First-principles data

| formula | system | functional | remark | log10 θeq of the intact molecule at 250 °C, neglecting reactions |
|---|---|---|---|---|
| Ru (0001), bare | tricarbonyl(trimethylenemethane)ruthenium adsorbed on a full inhibitor layer of benzaldehyde (bound by benzaldehyde → C7H5O* + ½ H2; 2.5 per nm²), 1.57 nm² supercell, gas pressure 10 Pa | transition-state theory on rev-vdW-DF2//r2SCAN+rVV10 | not checked against measurements; with estimated vibrations | -8.6 |